TaTiSi<sub>2</sub> [R-3m] (with the lattice vectors of WTiSi<sub>2</sub>) was studied in LDA, where its density of states within about 0.2 eV of the Fermi level equals 0.557 states/eV per atom and its mean Fermi velocity equals 4.187 10⁵ m/s.
Within WC, La<sub>4</sub>Mn<sub>3</sub>FeSi<sub>4</sub> [Pmm2] (-1.5% (001) biaxial strain) is found to have a net magnetic moment of 0.5 μB/atom.
Within PBE, LiSbSe<sub>2</sub> [P3m1] is found to have a hole mass (harmonic mean over directions) of 0.064 m_e.
CoPdGeSi [Pm] was studied in PET-OMat-S (machine-learned potential) (remark: without LO-TO splitting), where its highest zone-center phonon frequency equals 368 cm-1.
ordered Ga<sub>0.5</sub>Al<sub>0.5</sub>Bi [P3m1] was studied in PBE+D3, where its formation energy equals 0.1 eV/atom.
BiSbTe<sub>3</sub> [R3m] was studied in HSE06, where its computed band gap equals 0.3 eV.
Within PBEsol, beta-Si<sub>3</sub>N<sub>4</sub> [P6<sub>3</sub>/m] (-2% (0001) biaxial strain) is found to have a hole mass (harmonic mean over directions) of 0.949 m_e and a mean in-plane stress, positive in tension of -11.38 GPa.
ZnCdPb2O4 [I4mm] was studied in r2SCAN+rVV10, where its density equals 7.913 g/cm³, its mean distance to the nearest neighbour equals 2.174 Å, its lattice constant a equals 5.737 Å, its lattice constant c equals 25.10 Å and its mean distance from the Zn site to its 4 nearest neighbours equals 2.034 Å.
Within PBE, PtPdSi<sub>2</sub> [Cc] (+1% (010) biaxial strain) is found to have a lattice constant a of 7.172 Å, a lattice constant b of 12.03 Å, a lattice constant c of 5.696 Å, a density of 9.667 g/cm³, a mean distance to the nearest neighbour of 2.454 Å and a shortest distance from Si to its first shell of neighbours of 2.435 Å.
Within LDA, NbWS<sub>4</sub> [Cm] (with the lattice vectors of NbWSe<sub>4</sub>) is found to have a density of states within about 0.2 eV of the Fermi level of 0.418 states/eV per atom.
Within PET-MAD-S 1.6 (machine-learned potential), KInF<sub>4</sub> [I-4m2] is found to have a formation energy of -2.8 eV/atom.
Within AM05, PbCdSeTe [R3m] is found to have a lowest optical phonon at the zone centre (negative if imaginary) of 52.53 cm⁻¹.